Computed values

| formula | space group | case | method | remark | formation energy from the elements [eV per atom] |
|---|---|---|---|---|---|
| Al$_{2}$AsN | #8 | - | LDA | doubtful: it includes the strain energy of another functional's geometry | -0.93 |
| Sc$_{8}$Y | #139 | - | LDA | doubtful: it includes the strain energy of another functional's geometry | 0.10 |
| In$_{2}$AgNi$_{2}$ | #164 | - | GGA-PBEsol | - | -0.04 |
| Zn$_{3}$La$_{2}$Ba | #123 | - | optPBE-vdW | doubtful: it includes the strain energy of another functional's geometry | -0.32 |
| BiSc$_{2}$S | #166 | - | HSE | doubtful: it includes the strain energy of another functional's geometry | -1.36 |
| TiHf$_{2}$Se$_{4}$Te$_{2}$ | #8 | - | r2SCAN+D3(BJ) | - | -1.27 |
| Ga$_{3}$Cu$_{4}$Ca$_{2}$Si | #115 | - | GGA-PBEsol | - | -0.33 |
| InScTe$_{3}$ | #36 | two-dimensional (2D) nanosheet, 1 monolayer | r²SCAN | doubtful: it includes the strain energy of another functional's geometry | -0.93 |